Formula & Space group & System & Method & Remark & Result \\
\hline
Co2Cu5Ni5 & C2/m & +1.5% biaxial strain in the (001) plane, other dimensions held & EAM (force field) & - & energy difference ΔE with respect to the unstrained lattice 4.976 meV/atom; average in-plane stress (tensile positive) 4.347 GPa \\
P & R-3m & at 6 GPa & HSE06+D3 & - & relative volume change -34.03 % \\
SnCd$_{3}$SeTe$_{3}$ & Amm2 & [100], [010] shear strain component = +4.5% & DFT-r2SCAN & - & computed direct band gap 1.001 eV \\
Mg2HgCdSe4 & P3 & - & DFT-HSE06 & - & E$_{form}$ -1.0 eV/atom \\
Cu2GeS2Te & Imm2 & - & DFT-HSE06 & - & computed direct band gap 1.327 eV \\
V$_{2}$MoSe$_{6}$ & P1 & Cm configuration & HSE06+D3(BJ) & - & computed E$_{gap}$ 0.0 eV \\
Rb$_{4}$CdZnSn$_{2}$ & C2/m & - & DFT (LDA) & - & computed direct band gap 0.306 eV \\
Ba2FeTaO6 & P4/mmm & -1.6% biaxial strain in the (001) plane & DFT-r2SCAN & not the ground state & D(E) averaged from about 0.2 eV below to about 0.2 eV above E$_{F}$ 0.167 states/eV per atom; spin polarization near the Fermi level -72.30 %; maximum site-projected spin moment 3.916 μ_B; energy difference ΔE with respect to the unstrained lattice 7.865 meV/atom; average in-plane stress (tensile positive) -5.617 GPa \\
Bi4STe5 & Cm & - & r2SCAN+D3(BJ) & - & computed direct band gap 0.701 eV \\
ZrIr2Co & P4/mmm & -2.4% biaxial strain in the (100) plane & DFT-r2SCAN & - & cell length c 3.755 angstrom; density ρ 15.60 g/cm^3; mean nearest-neighbour distance 2.672 angstrom; shortest Zr–neighbor distance in the first coordination shell 2.672 angstrom; maximum first-shell bond length around zirconium 2.754 angstrom; out-of-plane strain normal to (100) 2.277 % \\
Mn$_{3}$FePd$_{4}$ & P2/m & - & DFT-r2SCAN & - & D(E) averaged from about 0.2 eV below to about 0.2 eV above E$_{F}$ 0.481 states/eV per atom; spin polarization near the Fermi level -51.63 %; maximum site-projected spin moment 4.056 μ_B \\
Ba2Mg2AsSbF2 & P4mm & - & DFT-PBEsol & - & Hill-averaged shear modulus G$_{H}$ 26.89 GPa; Young's modulus (Voigt–Reuss–Hill average) 67.29 GPa; C11 95.85 GPa; C12 18.78 GPa; C13 32.35 GPa \\